Sc3AsS3 [P4_1] / DFT (r2SCAN) / net magnetic moment μ 0.00 μB per atom
Cd2ZnBeS4 [Pc] / DFT (r2SCAN) / net magnetic moment μ 0.00 μB per atom
MgZn7Se8 [F-43m] / r²SCAN+rVV10 / net magnetic moment μ 0.00 μB per atom
Zr2Ti2C3As [P6_3/mmc] / DFT (r2SCAN) / net magnetic moment μ 0.00 μB per atom
double perovskite Ba2CaIrO6 / DFT (r2SCAN) / net magnetic moment μ 0.00 μB per atom
Cu4Ga3AlTe8 [P-4] / r²SCAN+rVV10 / net magnetic moment μ 0.00 μB per atom
Ca2As2O7 [Fd-3m] / DFT (r2SCAN) / net magnetic moment μ 0.00 μB per atom
Lu2Ni2O7 [C2/m] / r²SCAN+U / net magnetic moment μ 0.00 μB per atom
ScPdAs [F-43m] / DFT (r2SCAN) / net magnetic moment μ 0.00 μB per atom
LiMg14Ni4TcO20 [P-1] / r²SCAN+U / net magnetic moment μ 0.03 μB per atom
LuB2C2 [Pbam] / DFT (r2SCAN) / net magnetic moment μ 0.00 μB per atom
Ga2GeSe4 [P2_1] / r²SCAN+rVV10 / net magnetic moment μ 0.00 μB per atom
Sc2VO4(PO4) [I-4m2] / DFT (r2SCAN) / net magnetic moment μ 0.00 μB per atom
Cr4O5F2 [P-1] / r²SCAN+U+rVV10 / net magnetic moment μ 0.00 μB per atom
W2Te3Se [P6_3/mmc] / r²SCAN+rVV10 / net magnetic moment μ 0.00 μB per atom
Ag7MnV7SiF48 [C2/m] / DFT (r2SCAN) (remark: the magnetic order is undecided) / net magnetic moment μ 0.08 μB per atom
YFe3Si2 [P6/mmm] / DFT (r2SCAN) / net magnetic moment μ 0.00 μB per atom
CuMg30MnO32 [P4/mmm] / r²SCAN+U (remark: the magnetic order is undecided) / net magnetic moment μ 0.06 μB per atom
Ca2CuO2Br [R-3m] / hybrid DFT (HSE06) / net magnetic moment μ 0.00 μB per atom
Cu4TiTe4 [P-43m] / r²SCANh / net magnetic moment μ 0.00 μB per atom
half-Heusler LiMgSb [F-43m] / DFT (r2SCAN) / net magnetic moment μ 0.00 μB per atom
Mg3Ti2N4 [P-3m1] / DFT (r2SCAN) / net magnetic moment μ 0.00 μB per atom
VMoN3 [Cmcm] / DFT (r2SCAN) / net magnetic moment μ 0.33 μB per atom
La3NdO6 [Ia-3] / DFT (r2SCAN) (remark: 4f moments left out) / net magnetic moment μ 0.00 μB per atom